First-principles data

Calculations on a Si atom (bonded to 3 Si at 2.36 to 2.38 Å; 0.0 Å from the defect's centre; 0.5 Å into the Si from the interface) at a Si dangling bond (backed by three Si) (charge -1; 0.5 Å into the Si from the interface) in a stack of SiO2/Si(001) stack compressed biaxially by 1.5% with r²SCAN ΔSCF on HSE06 geometries (remark: atoms' shifts narrowly missed their lab check; one small model of the interface; the frozen core made Si's shifts 12% too large in test molecules) yield a Si 2p CLS vs. the same atom with the defect absent of -1.54 eV.
Calculations on a Si atom (bonded to 3 Si at 2.31 to 2.33 Å and 1 Ge at 2.37 Å; 4.0 Å from the defect's centre; 6.0 Å into the Si0.75Ge0.25 from the Si0.75Ge0.25/SiO2 interface at the channel's upper face) at C on Si's site with added H (charge 0; spin moment 1 μB; 3.1 Å into the Si0.75Ge0.25 from the Si0.75Ge0.25/SiO2 interface at the channel's upper face) in a stack of HfO2/SiO2 bilayer on (001)-oriented Si0.75Ge0.25 epitaxially strained to the Si lattice with HSE06 ΔSCF (remark: atoms' shifts narrowly missed their lab check; one small model of the interface; the alloy is an ordered stand-in; the mean of any spin-split line; the frozen core made Si's shifts 12% too large in test molecules) yield a Si 2p CLS vs. the same atom with the defect absent of -0.08 eV.
With HSE06 ΔSCF, we obtain for a Si atom (bonded to 4 O at 1.60 to 1.64 Å; 6.0 Å from the defect's centre; 3.5 Å into the amorphous SiO2 from the interface) at interstitial H (charge +1; 0.1 Å into the amorphous SiO2 from the interface) in a stack of nitrided SiO2/4H-SiC(11-20) (remark: atoms' shifts narrowly missed their lab check; one small model of the interface; the frozen core made Si's shifts 12% too large in test molecules; includes this model's interface dipole) a Si 2p XPS chemical shift from the mean binding energy in the defect-free 4H-SiC interior of 3.27 eV.
Calculations on a Si atom (bonded to 4 Si at 2.35 to 2.37 Å; 2.4 Å from the defect's centre; 2.0 Å into the Si0.75Ge0.25 from the interface) at a Si vacancy (charge -1; spin moment 1 μB; 3.4 Å into the Si0.75Ge0.25 from the interface) in a stack of SiO2 on the (001) surface of Si0.75Ge0.25 constrained in plane to the silicon lattice with PBEsol ΔSCF on HSE06 geometries (remark: atoms' shifts narrowly missed their lab check; one small model of the interface; the alloy is an ordered stand-in; the mean of any spin-split line; atoms move off their sites; a bond of the stack has broken; the defect has rebonded away from its first site; the frozen core made Si's shifts 12% too large in test molecules) yield a Si 2p CLS vs. the same atom with the defect absent of -0.43 eV.